Within HSE06 ΔSCF, a Si atom (bonded to 3 O at 1.60 to 1.61 Å and 1 Cl at 2.02 Å; bonded to the added Cl; 3.8 Å into the amorphous SiO2 from the interface) at an O dangling bond (backed by one Si) with Cl in place of the O (charge 0; 4.0 Å into the amorphous SiO2 from the interface) in a stack of SiO2 on Si(001) (remark: atoms' shifts narrowly missed their lab check; one small model of the interface; the frozen core made Si's shifts 12% too large in test molecules) is found to have a ΔBE (Si 2p, same atom, with defect minus without) of 0.38 eV.